DFT results

With transition-state theory on rev-vdW-DF2//r²SCAN+rVV10, we obtain for (cyclopentadienyl)trimethoxohafnium adsorbed on a full inhibitor layer of aniline (bound by aniline + OH* → C6H6N* + H2O; 4.2 per nm²) on amorphous HfO₂ surface with an OH density of 6.7 nm⁻² (1.19 nm² supercell, gas pressure 10 Pa) (remark: not checked against measurements; one patch of a glass that a learned potential made; with estimated vibrations) a base-10 logarithm of the equilibrium fractional coverage of the intact adsorbate at 250 °C, without reactions of -9.7.